First-principles data

r2SCAN run on V-doped ZnO (P63mc, 2.78% of Zn sites substituted, 1.2×10²¹ cm⁻³), without spin-orbit coupling, periodic arrangement of neutral dopant atoms, undoped bulk r2SCAN cell dimensions (remark: not checked against measurements) finished: percentage contribution of vanadium to the conduction band minimum (CBM) = 0.9 %, conduction-band-edge spin splitting ΔEc (minority − majority) = 0.016 eV